## [Ce(C6H4O2)2(C6H5O2)(OH)]3- (solvent: water), roughly octahedral, doublet, ligand bound by 5 phenolic O, protonated at phenolic O; ligand, in any protonation state: catecholate
B3LYP-D4/C-PCM with no outer waters results
shortest bond length from Ce to the ligand's phenolic O: 2.407 Å
longest bond length from Ce to the ligand's phenolic O: 2.471 Å
bond distance between cerium and the hydroxyl oxygen: 2.326 Å